Computed values

Formula & Symmetry & System & Method & Remark & Result \\
\hline
m-hafnium oxide & - & Co substituting for Hf, charge +1, spin 1, about C1 symmetry, nucleus: O with 1 Co at 1.97 Å and 2 Hf at 2.36 to 2.37 Å, 1.97 Å from the atom with the most spin & r²SCAN on HSE06 geometries & a lower, rearranged state exists; the ground state is unsure & quadrupole coupling eQVzz/h of ¹⁷O -10.8 MHz; net spin on the atom (in its Voronoi cell) 0.777 electrons \\
monoclinic zirconia & - & Cl substituting for O complexed with an O-site vacancy, charge -2, spin 1/2, on the O site with 4 Zr at a mean 2.21 Å and the O site with 3 Zr at a mean 2.09 Å, about C1 symmetry, nucleus: O with 4 Zr at 2.14 to 2.30 Å, 2.3 Å from the atom with the most spin & PBEsol on HSE06 geometries & the sign means little, as η is near 1 & quadrupole coupling eQVzz/h of ¹⁷O 0.55 MHz \\
α-quartz silica & - & Cu substituting for Si, charge 0, spin 3/2, about C2 symmetry, nucleus: O with 2 Si at 1.61 to 1.62 Å, 4.23 Å from the atom with the most spin, mean of 2 alike & r²SCAN on HSE06 geometries & - & quadrupole coupling eQVzz/h of ¹⁷O -4.89 MHz; net spin on the atom (in its Voronoi cell) 0.041 electrons \\
ZnO (zinc oxide) & - & O interstitial, charge +1, spin 1/2, about C1 symmetry, nucleus: O with 1 O at 1.32 Å and 2 Zn at 2.07 Å, part of the defect and with the most spin, mean of 2 alike & r²SCAN on HSE06 geometries & - & quadrupole coupling eQVzz/h of ¹⁷O 14.5 MHz; net spin on the atom (in its Voronoi cell) 0.392 electrons \\
monoclinic InGaZnO4 (IGZO) & P2/m & H interstitial complexed with an O interstitial, Ga and Zn ordered in rows, charge 0, spin 1/2, about C1 symmetry, nucleus: O with 1 Ga at 1.84 Å and 2 Zn at 1.95 to 2.02 Å, 2.33 Å from the atom with the most spin & r²SCAN on HSE06 geometries & this charge is never the stable one & quadrupole coupling eQVzz/h of ¹⁷O 3.39 MHz; net spin on the atom (in its Voronoi cell) 0.203 electrons \\
alpha-Al2O3 & R-3c & C on Al's site next to a vacancy of Al, charge +2, spin 2, about C1 symmetry, nucleus: O with 4 Al at 1.87 to 2.00 Å, 4.9 Å from the atom with the most spin & r²SCAN on HSE06 geometries & the ground state is unsure & quadrupole coupling eQVzz/h of ¹⁷O 3.11 MHz; net spin on the atom (in its Voronoi cell) 0.153 electrons \\
β-gallium oxide & - & O interstitial, charge +1, spin 1/2, about C1 symmetry, nucleus: O with 1 O at 1.31 Å and 2 Ga at 2.05 to 2.06 Å, part of the defect, 1.31 Å from the atom with the most spin & r²SCAN on HSE06 geometries & - & quadrupole coupling eQVzz/h of ¹⁷O -13.1 MHz; net spin on the atom (in its Voronoi cell) 0.396 electrons \\
tetragonal HfSiO4 (hafnium silicate) & I4_1/amd & Si-site vacancy, charge 0, spin 1, about C1 symmetry, nucleus: O with 1 Si at 1.63 Å and 2 Hf at 2.15 to 2.23 Å, 3.28 Å from the atom with the most spin & PBEsol on HSE06 geometries & a lower, rearranged state exists; the state is in doubt; the sign means little, as η is near 1 & quadrupole coupling eQVzz/h of ¹⁷O -2.34 MHz \\